Computed values

HSEsol gives tetragonal LaAg₂Al₂ intermetallic in I4/mmm (at 6 GPa) a computed band-gap energy of 0.00 eV.

PET-MAD-S 1.6 (machine-learned potential) predicts that Na3BiSb2Te6 in C2/m has an aggregate shear-wave velocity V_S of 1.773 km/s and a Debye temperature (elastic) of 184.2 K.